Simulation summary

compound & symmetry & case & method & remark & result \\
\hline
Cs₂Te₃ (1 0 0) surface & Immm & 8.8 Å film & r²SCAN & - & nearest-neighbor distance averaged over all atoms 3.200 Å; film thickness (nucleus to nucleus) 7.653 Å; shortest interatomic contact 2.771 Å \\
wolframite-type ScNbO₄ & P2/c & - & r²SCAN & - & volume per atom 11.6 A^3/atom \\
Sn₄GeSi₉ & Cm & neutral vacancy on the Si sublattice (VSi) (site 8 of 9), 42-atom cell, from the pure elements & WC & doubtful: it includes the strain energy of another functional's geometry & ΔEf 1.01 eV \\
Cu₃Al (101̄0) surface & P6₃/mmc & 8.9 Å film & vdW-DF-C09 & - & surface energy γ 1.96 J m-2 \\
CsLiCu₂Br₄ (0 0 1) surface & I222 & 13.5 Å film & HSE06 & - & ionization energy 6.38 eV \\
rock-salt HfC & Fm3̄m & F dopant on a C site (FC), 1 in 16 & HSE06 & doubtful & substitutional energy -3.09 eV \\
SrYAuSe3 & P21/m & - & HSE06 & - & formation energy -1.66 eV atom⁻¹ \\
BaAg₂VSe₂S₂ & C2 & - & SevenNet-l3i5 (machine-learned potential) & - & max. Γ phonon freq. (computed cell) 379.1 1/cm; enthalpy of mixing ΔH_mix from the I222 end members BaAg₂VS₄ and BaAg₂VSe₄ 3.514 meV atom⁻¹ \\
Sn₂SiGe₃ (1 0 0) surface & I4̄m2 & 8.4 Å film, hydrogen-capped & r²SCAN & - & nucleus-to-nucleus film thickness excluding hydrogen atoms 6.365 Å; closest contact distance among atoms other than hydrogen 2.387 Å \\
wurtzite CdS & P6₃mc & Ir dopant on a Cd site (IrCd), 1 in 18 & LDA & - & theoretical gap between the highest occupied and lowest unoccupied levels 0.093 eV \\
MgIn2Po4 & I-42m & (101) surface, 17.1 Å film & HSE06 & - & nearest-neighbor distance averaged over all atoms 2.862 Å; film thickness (nucleus to nucleus) 16.16 Å; shortest interatomic contact 2.776 Å \\
Ta2RuSi2 & C2/m & - & SevenNet-l3i5 (machine-learned potential) & - & formation energy -0.60 eV atom⁻¹ \\
MgTl₂Cl₄ (1 0 0) surface & C2/m & 11.6 Å film & r²SCAN & - & electron affinity (EA) 2.89 eV \\
InAl₃P₄ & P4̄m2 & neutral interstitial P (Pᵢ), 64-atom cell & HSE06 & - & theoretical largest spacing between adjacent energy levels near the Fermi level 1.759 eV; theoretical gap between the highest occupied and lowest unoccupied levels 0.000 eV \\
La₂Pd₄Zn₃In & P4̄m2 & neutral vacancy on the La sublattice (VLa), 30-atom cell & GGA-PBEsol & - & near-Fermi-level density of states (DOS, window half-width ≈ 0.4 eV) 0.520 states/eV per atom \\
Lu₅ScIrO₁₂ & P1 & - & GGA-PBEsol & - & formation energy -3.01 eV atom⁻¹ \\